Computed values

r²SCAN gives Bi2SbAsS6Se2 in P1 (at the lattice parameters of In2SbAsS6Se2) a hole eff. mass (directional harmonic avg.) of 0.702 m₀. r²SCAN gives Al2SSe2 in I41md (at 2 GPa) a hole eff. mass (directional harmonic avg.) of 0.502 m₀.